Cd2Zn5Se7 (R3m) by r²SCAN+D3(BJ)-ATM → mean electron effective mass 0.12 m_e
SrPtSeO6 (P312) by LDA → mean electron effective mass 1.53 m_e
ZnHfO3 (R3c) by r2SCAN → mean electron effective mass 0.41 m_e
BaMgBiBr (R-3m) by HSE06 → mean electron effective mass 0.20 m_e
NaHgBiBr3Cl3 (P1) by r2SCAN (remark: doubtful: two programs disagree under PBEsol) → mean electron effective mass 1.55 m_e
CsRbK2ZnP2 (R3m) by r²SCAN+D4 → mean electron effective mass 0.30 m_e
SrMgS2O8 (R-3) by LDA → mean electron effective mass 0.49 m_e
Sc3In2AlN6 (P2/m) by PBEsol (remark: doubtful) → mean electron effective mass 0.28 m_e
ZrSb2O6F2 (P-3m1) by r²SCAN+D3(BJ) → mean electron effective mass 0.50 m_e
Ba3Sc4O9 (R-3m) by PBEsol (remark: doubtful) → mean electron effective mass 1.64 m_e
BeOsGe (I4mm) by mBJ → mean electron effective mass 0.49 m_e
ordered Mg0.25Cd0.25Zn0.5Te0.5S0.5 (Cm) by PBEsol → mean electron effective mass 0.13 m_e
La2OSeF2 (R-3m) by r²SCAN+rVV10 → mean electron effective mass 1.41 m_e
LuAlCO (P6_3mc) by PBEsol → mean electron effective mass 0.43 m_e
Na2SrAsF (P4/mmm) by LDA → mean electron effective mass 0.12 m_e
ScAgS2 (P3m1) by HISS+SOC → mean electron effective mass 0.89 m_e
ordered Cs0.75K0.25AgO (P1) by r2SCAN → mean electron effective mass 1.32 m_e
ordered Cs0.75K0.25H (Cmmm) by PBEsol → mean electron effective mass 0.47 m_e
B5N2P2As (I-4m2) by r²SCAN+rVV10 → mean electron effective mass 0.28 m_e
ordered In0.25Ga0.625Al0.125P (P3m1) by r2SCAN → mean electron effective mass 0.19 m_e
Cd4SbAsI2 (I-4) by r2SCAN → mean electron effective mass 0.11 m_e
OsIn3 (P42/mnm) by r2SCAN → mean electron effective mass 0.58 m_e
Pb2ZnO2BrCl (Cm) by LDA → mean electron effective mass 0.39 m_e
Ca2S5O (C2) by PBEsol → mean electron effective mass 0.89 m_e
K3AuO2 (Ibam) by r2SCAN → mean electron effective mass 1.08 m_e
ordered In0.25Al0.75P0.75Sb0.25 (Pmm2) by HSE06 (remark: doubtful) → mean electron effective mass 0.29 m_e
InGa6P5As2 (R3m) by r²SCAN+rVV10 → mean electron effective mass 0.12 m_e
AgGa2PSe2 (I-4m2) by HLE17 → mean electron effective mass 0.13 m_e
InSeF (C2/m) by HSE06+D3(BJ) → mean electron effective mass 0.24 m_e
BaSrMgP2 (Cmc2_1) by r2SCAN → mean electron effective mass 0.39 m_e
KBaSF (P4/nmm) by r²SCAN+D4 → mean electron effective mass 0.89 m_e
PbBi2O4 (R-3m) by LDA → mean electron effective mass 1.66 m_e